Simulation summary

We ran GGA-PBEsol on La2LuScO6 (space group Pm) and found that its lattice constant a is 6.225 Å, its lattice constant b is 4.010 Å, its lattice constant c is 6.621 Å, its density is 6.172 g/cm³, its mean distance to the nearest neighbour is 2.128 Å and its β of the conventional cell is 104.8 °.

We ran PBE+D3(BJ) on CdPTe3 (space group C2/m) (-2.25% uniaxial strain along [100]) and found that its lattice constant a is 6.824 Å, its lattice constant b is 12.20 Å, its lattice constant c is 7.412 Å, its density is 5.912 g/cm³, its mean distance to the nearest neighbour is 2.526 Å and its shortest distance from Cd to its first shell of neighbours is 2.989 Å.

When ordered In0.5Ga0.5P (space group #156) is calculated with GGA-PBEsol, the lattice constant a is 3.988 Å, the lattice constant c is 13.20 Å, the density is 4.503 g/cm³, the mean distance to the nearest neighbour is 2.420 Å, the shortest distance from P to its first shell of neighbours is 2.357 Å and the longest distance from P to its first shell of neighbours is 2.547 Å.

When Te3Zr2 (space group #148) ([0001] axis strained uniaxially by +1.5%) is calculated with GGA-PBEsol, the lattice constant a is 6.791 Å, the lattice constant c is 20.43 Å, the density is 6.902 g/cm³, the mean distance to the nearest neighbour is 2.871 Å, the shortest distance from Te to its first shell of neighbours is 2.857 Å and the longest distance from Te to its first shell of neighbours is 2.922 Å.

Measurements on TaO2 (P42/mnm) find a = 4.709, c = 3.065 Å (tetragonal) and a density of 10 g/cm³ (tetragonal, 298 K). We ran GGA-PBEsol on rutile TaO2 (space group P42/mnm) and found that its lattice constant a is 4.955 Å, its lattice constant c is 2.854 Å, its density is 10.09 g/cm³, its mean distance to the nearest neighbour is 2.008 Å, its shortest distance from Ta to its first shell of neighbours is 2.008 Å and its longest distance from Ta to its first shell of neighbours is 2.067 Å.

When AsGaInSb (space group #25) (biaxial ε∥ = +1.5%, (001) plane) is calculated with GGA-PBEsol, the lattice constant a is 4.355 Å, the lattice constant b is 4.389 Å, the lattice constant c is 6.015 Å, the density is 5.506 g/cm³, the mean distance to the nearest neighbour is 2.597 Å and the shortest distance from As to its first shell of neighbours is 2.545 Å.

We ran PBE+U on FeLiO4Pd2 (space group #129) and found that its lattice constant a is 6.926 Å and its lattice constant c is 4.198 Å.

Experimentally, TiO2 (akaogiite, P21/c) at ambient pressure has a density of 4.72 g/cm³. We ran GGA-PBEsol on baddeleyite-type TiO2 (space group P21/c) (at 16 GPa) and found that its lattice constant a is 4.625 Å, its lattice constant b is 4.838 Å, its lattice constant c is 4.795 Å, its density is 5.006 g/cm³, its mean distance to the nearest neighbour is 1.910 Å and its shortest distance from Ti to its first shell of neighbours is 1.881 Å.

Experiment gives BaS (Fm-3m) a = 6.39 Å (rock salt) and a density of 4.25 g/cm³ (given as specific gravity). We ran r²SCAN on B1 BaS and found that its lattice constant a is 6.422 Å, its density is 4.249 g/cm³, its mean distance to the nearest neighbour is 3.211 Å, its shortest distance from S to its first shell of neighbours is 3.211 Å and its longest distance from S to its first shell of neighbours is 3.211 Å.

We ran GGA-PBE on ordered Ta0.5Nb0.5C (space group #187) and found that its lattice constant a is 3.054 Å, its lattice constant c is 5.752 Å, its density is 10.65 g/cm³ and its mean distance to the nearest neighbour is 2.273 Å.

We ran GGA-PBE on GaIn2Sb3 (space group #119) and found that its lattice constant a is 4.596 Å, its lattice constant c is 19.49 Å, its density is 5.362 g/cm³, its mean distance to the nearest neighbour is 2.794 Å, its shortest distance from In to its first shell of neighbours is 2.852 Å and its longest distance from In to its first shell of neighbours is 2.857 Å.

We ran GGA-PBE on AlGaP2 (space group P3m1) (at 6 GPa) and found that its lattice constant a is 3.798 Å, its lattice constant c is 6.257 Å, its density is 3.371 g/cm³, its mean distance to the nearest neighbour is 2.330 Å and its mean distance from the Al site to its 4 nearest neighbours is 2.331 Å.